First-principles data

[hybrid DFT (HSE06)] BeCu2SiS4 (space group Ama2, orthorhombic): average volume per atom = 16.9 Å^3/atom